Simulation summary

According to DFT-r2SCAN, ScAlAs2 (P3m1, #156) has a CBM effective mass of 0.79 m0.
According to PET-MAD-S 1.6 (machine-learned potential), NaAgF2 (P4/mmm) has a V/N of 14.0 Å³/atom.
At the AM05 level, Sr2TiRuO6 (I4/m, #87) ((001) biaxial strain, ε = +1.6%) shows a magnetic moment of 0.19 Bohr magnetons per atom.
According to DFT-PBEsol, FeCoB2 (P21/m, #11) (uniaxial [001] strain of +4.5%, laterally clamped) (remark: doubtful) has a strain energy of 17.23 meV atom⁻¹.
According to DFT-PBE, WTeMo2O12 (Cm, #8) ((001) biaxial strain, ε = -1.5%) has a calculated band gap of 1.11 eV.
According to DFT-r2SCAN, Bi3InSeTe5 (Cm, #8) has a V/N of 34.5 Å³/atom.
According to LAK, W2CoAg (Pmmm, #47) has a magnetic moment of 0.41 Bohr magnetons per atom.
According to DFT-r2SCAN, LaNbO4 (lanthanum orthoniobate) (P-4m2, #115) (remark: doubtful) has a CBM effective mass of 0.73 m0.
According to DFT-PBEsol, InHgAsS3 (Cc, #9) ((001) biaxial strain, ε = +1.5%) has a hole effective mass (harmonic mean over directions) of 0.538 m0.
According to MACE-MPA-0 (machine-learned potential), NiAs-type nickel bismuthide (P63/mmc, #194) has a lowest Γ-point phonon frequency excluding acoustic modes (imaginary reported as negative) of 86.64 cm^-1.
At the RPBE level, AgLiTa2O6 (Cmmm, #65) (at 12 GPa) shows a calculated direct gap E_g,dir of 1.398 eV.
According to DFT-PBE, orthorhombic Ag3Sn (+1.6% uniaxial strain parallel to [001]) has a largest Sn–ligand distance in the first coordination shell of 3.066 Å and an average Poisson strain of -0.670 %.